Calculated properties

r2SCAN+rVV10 run on Ag (111) in contact with polar orthorhombic hafnia-type ZrO₂ (100) (remark: this method failed a lab check: a work of adhesion's change between two substrates) finished: work of separation = 0.67 J/m², work of adhesion (at most twice the metal's surface energy) = 0.67 J/m², contact angle = 117 degrees [experiment: Ag on ZrO2: work of adhesion = 0.43 J/m² (liquid metal)]